First-principles data

Nb4W2Mo3 [P-3m1]; MACE-MPA-0 (machine-learned potential) (remark: without LO-TO splitting); top optical phonon: 230 cm-1
BeCu2GeSe4 [I-4]; PET-OMat-S (machine-learned potential); volume: 20.8 Å³/atom
Zr4TiHfN6 [P3m1]; DFT-PBEsol (remark: without LO-TO splitting); top optical phonon: 544 cm-1
CuBiTe [Pmn21]; r2SCAN+rVV10; volume: 25.0 Å³/atom